Computed values

With r²SCAN+rVV10, we obtain for AcAlN2 (actinium aluminum nitride) in P4/nmm a formation energy per atom of -1.5 eV per atom. Calculations on an iridium diboride(110) slab in C2/m with r²SCAN+rVV10 yield a surface energy per unit area of 1.6 J/m^2. Calculations on alpha-quartz silica in P3221 with r²SCAN yield a density ρ of 2.63 g/cc and an energy of cohesion of 6.47 eV per atom. Experiment gives it a density of 2.7 g/cm³ (quartz, 298 K) and a cohesive energy of 6.3861 eV per atom (α-quartz, 0 K). Calculations on TaReO6 (tantalum rhenium oxide) in P21 (ion: Li, by: interstitial) with the learned potential PET-MAD (on structures that it relaxed and DFT didn't) yield a ML-potential diffusion barrier for interstitial Li of 0.46 eV. Calculations on RhPd2AuBe2 intermetallic in P4/mmm with PBEsol yield a net spin moment of 0.0 μB/atom. Calculations on Pd2CuAg5 intermetallic in P4/mmm with r²SCAN yield a theoretical energy band gap of 0.0 eV. Calculations on LiAg2TaS4 (lithium silver tantalum sulfide) in I-42m with HSE06 yield a theoretical energy band gap of 2.7 eV. Calculations on SrCoN in Cmcm with r²SCAN+rVV10 yield a density ρ of 4.81 g/cc, an energy relative to competing phases of 36 meV/atom, an energy of cohesion of 4.49 eV per atom and a DOS at the Fermi level of 0.23 per eV per atom. With r²SCAN, we obtain for the SiO2(0.4 nm)/HfO2(2.6 nm)/WC heterostructure whose capping and oxygen planes respectively contain 1 Y and 2 N atoms a VT of 0.224 V, a log10(JG) of -5.41 A/cm² and an effective work function (EWF) of 4.43 eV. With r²SCAN, we obtain for RbCl in Pm-3m a r2SCAN electronic dielectric constant of 2.58. When RbCl (Fm-3m) is measured, the electronic permittivity is 2.2 (low temperature). With HSE06, we obtain for PbTi3O8 (lead titanium oxide) in P-421m a theoretical energy band gap of 2.8 eV. With r²SCAN, we obtain for SrV2Al20 intermetallic in Fd-3m a formation energy per atom of -0.2 eV per atom.